r²SCAN gives SrYIn2 in P4/mmm a partial DOS of Sr 4d states at EF per eV and Sr atom of 0.42, a partial DOS of Y 4d states at EF per eV and Y atom of 0.75, a partial DOS of In 5s states at EF per eV and In atom of 0.050 and a partial DOS of In 5p states at EF per eV and In atom of 0.42.
r²SCAN gives Pd6AlTe in P4/mmm a partial DOS of Pd 4d states at EF per eV and Pd atom of 0.39, a partial DOS of Al 3p states at EF per eV and Al atom of 0.082, a partial DOS of Te 5s states at EF per eV and Te atom of 0.046 and a partial DOS of Te 5p states at EF per eV and Te atom of 0.85.
r²SCAN predicts that ZrTi4Rh5 in P4/mmm has a partial DOS of Zr 4d states at EF per eV and Zr atom of 1.04, a partial DOS of Ti 3d states at EF per eV and Ti atom of 1.16 and a partial DOS of Rh 4d states at EF per eV and Rh atom of 0.64.
r²SCAN predicts that Sc5HfRh4 in P4/mmm, tetragonal has a partial DOS of Sc 3d states at EF per eV and Sc atom of 0.42, a partial DOS of Hf 5d states at EF per eV and Hf atom of 1.10 and a partial DOS of Rh 4d states at EF per eV and Rh atom of 0.25.